Crystal & System & Theory & Remark & Clamped static relative permittivity perpendicular to the c axis & Static k value along c at fixed strain \\
\hline
Sr/Sn co-substituted wurtzite GaN with cation-site fractions of 4.17% Sr and 4.17% Sn & fully relaxed, single Ga₄₄Sr₂Sn₂N₄₈ SQS & r2SCAN+rVV10 & not checked against measurements & 10.05 & 11.26 \\
wurtzite-structure GaN with 8.33% of its cation sites occupied by In & (0001) film, -2% epitaxial strain, one Ga₄₄In₄N₄₈ SQS supercell & r2SCAN+rVV10 & not checked against measurements & 9.31 & 10.61 \\
wurtzite-structure AlN with 33.3% of its cation sites occupied by In & (0001) film, -2% epitaxial strain, one Al₃₂In₁₆N₄₈ SQS supercell & r2SCAN+rVV10 & not checked against measurements & 8.74 & 10.05 \\
wurtzite Al0.67Sc0.33N with B on 16.7% of the cation sites & (0001) film at +2% biaxial strain, one quasi-random Al24Sc16B8N48 cell & LDA & not checked against measurements & 11.75 & 19.86 \\
wurtzite Al0.75Sc0.25N with Lu on 8.33% of the cation sites & stress-free, one quasi-random Al32Sc12Lu4N48 cell & HSE06 & - & 9.26 & 12.85 \\
wurtzite-phase ZnO & -3% biaxial strain in the (0001) plane of the film & r²SCAN & not checked against measurements & 8.42 & 9.05 \\
Zn/Hf co-substituted wurtzite AlN with cation-site fractions of 16.7% Zn and 16.7% Hf & fully relaxed, single Al₃₂Zn₈Hf₈N₄₈ SQS & r²SCAN & - & 9.51 & 12.98 \\
Mg/Ge co-substituted wurtzite GaN with cation-site fractions of 12.5% Mg and 12.5% Ge & fully relaxed, single Ga₃₆Mg₆Ge₆N₄₈ SQS & r²SCAN & not checked against measurements & 9.73 & 10.75 \\
wurtzite-structure GaN with 25% of its cation sites occupied by Yb & fully relaxed, single Ga₃₆Yb₁₂N₄₈ SQS & r²SCAN & not checked against measurements & 10.48 & 12.70 \\
wurtzite-structure Al₀.₇₅Sc₀.₂₅N with 8.33% of its cation sites occupied by Ga & (0001) film, +1% epitaxial strain, one Al₃₂Sc₁₂Ga₄N₄₈ SQS supercell & r2SCAN+rVV10 & not checked against measurements & 9.35 & 12.60 \\
AlN (wurtzite), Sc content 50% of all cation sites, adjacent basal planes filled in turn by Sc & Al₂₄Sc₂₄N₄₈ supercell, cell shape and volume relaxed to zero stress & PBEsol & - & 11.01 & 12.86 \\
wurtzite-structure Al₀.₆₇Sc₀.₃₃N with 16.7% of its cation sites occupied by B & fully relaxed, single Al₂₄Sc₁₆B₈N₄₈ SQS & HSE06 & - & 10.78 & 16.23 \\
wurtzite-structure Al₀.₇₅Sc₀.₂₅N with 16.7% of its cation sites occupied by Ga & (0001) film, +1% epitaxial strain, one Al₂₈Sc₁₂Ga₈N₄₈ SQS supercell & r²SCAN & not checked against measurements & 9.55 & 12.61 \\
Be/Ge co-substituted wurtzite AlN with cation-site fractions of 8.33% Be and 8.33% Ge & fully relaxed, single Al₄₀Be₄Ge₄N₄₈ SQS & PBEsol & - & 8.74 & 10.40 \\
wurtzite AlN with In on 12.5% of the cation sites and La on 12.5% of the cation sites & stress-free, one quasi-random Al36In6La6N48 cell & r2SCAN+rVV10 & - & 10.94 & 13.16 \\
wurtzite-structure Zn₀.₆₇Mg₀.₃₃O with 4.17% of its cation sites occupied by Sr & fully relaxed, single Zn₃₀Mg₁₆Sr₂O₄₈ SQS & r2SCAN+rVV10 & not checked against measurements & 7.36 & 8.47 \\
wurtzite-structure Al₀.₆₇Sc₀.₃₃N with 16.7% of its cation sites occupied by Ga & (0001) film, +1% epitaxial strain, one Al₂₄Sc₁₆Ga₈N₄₈ SQS supercell & r2SCAN+rVV10 & not checked against measurements & 9.89 & 13.94 \\
wurtzite polymorph of Al₀.₇₅Sc₀.₂₅N with 4.17 vacancies per 100 cation sites charge-balanced by 4.17 vacancies per 100 N sites & fully relaxed, single Al₃₄Sc₁₂N₄₆ SQS & HSE06 & - & 8.88 & 14.39 \\
wurtzite AlN with In on 8.33% of the cation sites and Lu on 8.33% of the cation sites & stress-free, one quasi-random Al40In4Lu4N48 cell & r2SCAN+rVV10 & - & 8.51 & 10.17 \\
wurtzite-structure ZnO with 33.3% of its cation sites occupied by Mg & (0001) film, -2% epitaxial strain, one Zn₃₂Mg₁₆O₄₈ SQS supercell & r2SCAN+rVV10 & not checked against measurements & 7.06 & 7.74 \\
wurtzite GaN with Sc on 33.3% of the cation sites & (0001) film at 0% biaxial strain, one quasi-random Ga32Sc16N48 cell & PBEsol & not checked against measurements & 11.26 & 13.89 \\
Zn/Hf co-substituted wurtzite Al₀.₇₅Sc₀.₂₅N with cation-site fractions of 8.33% Zn and 8.33% Hf & fully relaxed, single Al₂₈Sc₁₂Hf₄Zn₄N₄₈ SQS & PBEsol & - & 10.38 & 15.02 \\
wurtzite Ga0.75Sc0.25N with La on 2.08% of the cation sites & stress-free, one quasi-random Ga35Sc12LaN48 cell & r²SCAN & not checked against measurements & 10.87 & 13.16 \\
Ca/Zr co-substituted wurtzite AlN with cation-site fractions of 16.7% Ca and 16.7% Zr & (0001) film, -2% epitaxial strain, one Al₃₂Ca₈Zr₈N₄₈ SQS supercell & r2SCAN+rVV10 & not checked against measurements & 10.17 & 12.36 \\